Calculated properties

NbNiB [P-62m], Ti substituting for Nb, 1 in 9 | DFT-PBEsol | substitution energy -0.3 eV
Mg2TaPt3 [P4/mmm, no. 123], Zn atom occupying a Mg lattice site, 1/8 substitution | DFT-PBEsol | substitution energy 0.4 eV
Zr2AgAl [P4/mmm, no. 123], Tl atom occupying an Al lattice site, 1/8 substitution | PET-MAD-S 1.6 (machine-learned potential) | substitution energy 1.2 eV
Cu2Al3 [P-3m1, no. 164], Co atom occupying a Cu lattice site, 1/12 substitution | DFT (LDA) (remark: doubtful: it includes the strain energy of another functional's geometry) | substitution energy -1.7 eV